Computed values

With DFT-r2SCAN, we obtain for Ru on Al's site in MgAl2O4 spinel in Fd-3m a nearest-neighbour distance d$_{NN}$ of Ru (neighbour: O), charge -1 of 2.13 Å and a displacement of Ru from the lattice site in charge state -1 of 0.00 Å.
Calculations on a ruthenium atom occupying a zirconium lattice site in orthorhombic ZrPbO$_3$ in No. 55 with DFT-r2SCAN yield a nearest-neighbour distance d$_{NN}$ of Ru (neighbour: O), charge -2 of 2.12 Å and a displacement of Ru from the lattice site in charge state -2 of 0.07 Å.
Calculations on Ru on Bi's site in Aurivillius-phase SrBi2Ta2O9 in Cmc21 with DFT-HSE06 yield a nearest-neighbour distance d$_{NN}$ of Ru (neighbour: O), charge -1 of 1.99 Å and a displacement of Ru from the lattice site in charge state -1 of 0.45 Å.
With DFT-HSE06, we obtain for Ru on Si's site in ZrSiO4 in I41/amd a nearest-neighbour distance d$_{NN}$ of Ru (neighbour: O), charge -4 of 1.97 Å and a displacement of Ru from the lattice site in charge state -4 of 0.99 Å.